First-principles data

- short-circuited W(110)/Pca2_1-HfO2(001)/W(110) heterostructure, 8 cation planes thick, bcc W strained to fit the film, abrupt single-domain model, polarization counted from cubic fluorite, with 1/2 O added and 1/2 H added for each outermost cation at its top interface, polarized away from the top interface: HSE06 band edges on the r²SCAN+rVV10 line-up (remark: this method missed its lab check) n-type SBH (polarization away from the interface) 2.48 eV, n-type Schottky barrier with polarisation pointing towards the interface 2.79 eV, Φ_p (P pointing away from the interface) 3.66 eV, hole Schottky barrier height with polarization pointing toward the interface 3.35 eV
- short-circuited Ru(0001)/Pca2_1-Hf0.5Zr0.5O2(111)/Ru(0001) heterostructure, 6 cation planes thick, ordered alloy, hcp Ru strained to fit the film, abrupt single-domain model, polarization counted from cubic fluorite, with Mo in place of all the outermost cations and 1 O added for each outermost cation at its top interface, polarized toward the top interface: PBEsol with a finer k-mesh on r²SCAN+rVV10 geometries (remark: the same calculation in HSE06 missed its lab check; rough, as the potential in the film isn't linear; the film became distorted at an interface) n-type SBH (polarization away from the interface) 1.72 eV, n-type Schottky barrier with polarisation pointing towards the interface 2.00 eV, Φ_p (P pointing away from the interface) 2.39 eV, hole Schottky barrier height with polarization pointing toward the interface 2.11 eV
- tetragonal P4mm PbZr0.5Ti0.5O3(001) ferroelectric capacitor with Ir(001) electrodes under short-circuit boundary conditions, 17 cation monolayers, terminated by (Zr,Ti)O2 planes, ordered alloy, strained fcc Ir fitted to the film, sharp single-domain model: LDA on r²SCAN+rVV10 geometries (remark: the same calculation in HSE06 missed its lab check; carriers spilled into the film in r2SCAN+rVV10, so barriers and fields reflect a pinned band edge, not the interface) n-type SBH (polarization away from the interface) 0.88 eV, n-type Schottky barrier with polarisation pointing towards the interface -0.17 eV, Φ_p (P pointing away from the interface) 1.47 eV, hole Schottky barrier height with polarization pointing toward the interface 2.53 eV
- tetragonal P4mm PbZr0.5Ti0.5O3(001) ferroelectric capacitor with Ag(001) electrodes under short-circuit boundary conditions, 16 cation planes thick, ending in (Zr,Ti)O2 below and PbO above, ordered alloy, fcc Ag strained to fit the film, single domain, polarized away from the top interface: PBEsol with a finer k-mesh on r²SCAN+rVV10 geometries (remark: the same calculation in HSE06 missed its lab check; an interface reacted; a band edge may be pinned at the Fermi level) n-type SBH (polarization away from the interface) 1.31 eV, n-type Schottky barrier with polarisation pointing towards the interface 0.12 eV, Φ_p (P pointing away from the interface) 1.09 eV, hole Schottky barrier height with polarization pointing toward the interface 2.29 eV
- polar Pca2_1 ZrO2(001) slab between the Ti faces of two TiN(111) electrodes shorted together, 8 cation planes thick, rock-salt TiN strained to fit the film, abrupt single-domain model, polarization counted from cubic fluorite, with 1/2 O removed for each outermost cation at its top interface, polarized toward the top interface: LDA on r²SCAN+rVV10 geometries (remark: the same calculation in HSE06 missed its lab check; a band edge is near the Fermi level in r2SCAN+rVV10, so carriers may spill into the film; electrons in the film probably pin an interface's barrier) n-type SBH (polarization away from the interface) 0.71 eV, n-type Schottky barrier with polarisation pointing towards the interface 0.24 eV, Φ_p (P pointing away from the interface) 3.11 eV, hole Schottky barrier height with polarization pointing toward the interface 3.59 eV
- slab of Pca2_1 Hf0.5Zr0.5O2(111) in contact on both sides with the (111) surface of short-circuited rhodium electrodes, 6 cation planes thick, ordered alloy, fcc Rh strained to fit the film, abrupt single-domain model, polarization counted from cubic fluorite, with 1 O added for each outermost cation at its top interface, polarized toward the top interface: spin-polarized r²SCAN+rVV10 on geometries relaxed without spin (remark: the same calculation in HSE06 missed its lab check) n-type SBH (polarization away from the interface) 2.18 eV, n-type Schottky barrier with polarisation pointing towards the interface 2.96 eV, Φ_p (P pointing away from the interface) 2.43 eV, hole Schottky barrier height with polarization pointing toward the interface 1.65 eV
- (0001)-oriented wurtzite Al0.67Sc0.33N between shorted (111)-oriented platinum electrodes, 8 cation planes, ordered alloy with zigzag chains of the minority cation, fcc Pt strained to the film, abrupt single-domain model, first metal plane of the top electrode replaced by Ru, polarization pointing away from the top interface: HSE06 band edges on the r²SCAN+rVV10 line-up (remark: this method missed its lab check; an electrode reconstructed) n-type SBH (polarization away from the interface) 1.95 eV, n-type Schottky barrier with polarisation pointing towards the interface 2.58 eV, Φ_p (P pointing away from the interface) 2.32 eV, hole Schottky barrier height with polarization pointing toward the interface 1.69 eV
- polar Pca2_1 Hf0.5Zr0.5O2(001) slab between the Ti faces of two TiN(111) electrodes shorted together, 8 cation planes thick, ordered alloy, rock-salt TiN strained to fit the film, single domain, polarization counted from cubic fluorite, with Al in place of all the outermost cations and 1/2 O removed for each outermost cation at its top interface, polarized away from the top interface: r²SCAN+rVV10 (remark: the same calculation in HSE06 missed its lab check; the film became distorted at an interface) n-type SBH (polarization away from the interface) 1.52 eV, n-type Schottky barrier with polarisation pointing towards the interface 0.37 eV, Φ_p (P pointing away from the interface) 3.07 eV, hole Schottky barrier height with polarization pointing toward the interface 4.21 eV